* rhombohedral CuF$_2$H$_2$Sc (No. 160): LDA (remark: doubtful: so small a gap may close between the k-points) calculated bandgap 0.0 eV
* tetragonal AuCu$_2$Ti (No. 123), -3% equibiaxial strain in (001), other strain components zero: GGA-PBEsol calculated bandgap 0.0 eV
* orthorhombic Nb$_2$O$_8$TiZr (No. 25): GGA-PBE calculated bandgap 0.0 eV
* HfGeTi2O8 (Pmm2), -1% biaxial strain in the (001) plane: SCAN calculated bandgap 3.0 eV
* MoSe$_4$W, sheet, both in-plane lattice constants changed by +3%: GFN1-xTB (tight binding) calculated bandgap 1.2 eV
* trigonal As$_2$Ga$_3$Sb (No. 156): mBJ calculated bandgap 0.2 eV
* monoclinic GeN$_4$Si$_2$ (No. 6), ε$_{biax}$ = -0.75% in the (100) plane: HSE06@PBE calculated bandgap 5.1 eV
* orthorhombic O$_8$SiSn$_3$ (No. 65), 5 GPa: HSE calculated bandgap 3.1 eV